Computed values

crystal, case, method, remark, A_iso(¹⁷⁷Hf) [MHz], dipolar ¹⁷⁷Hf hyperfine coupling constant T (A∥ = a_iso + 2T) [MHz]
monoclinic HfO2, "Y_Hf–v_O pair, charge 0, spin 1/2, on the O site with 3 Hf at a mean 2.08 Å, about C1 symmetry, nucleus: Hf with 7 O at 2.04 to 2.25 Å, 3.38 Å from the atom with the most spin", DD-PBE0 on HSE06 geometries, "hardly checked against measurements for such a metal; the orbital term is left out, and may be large; the isotropic part lacks core polarization", 16.3, 0.45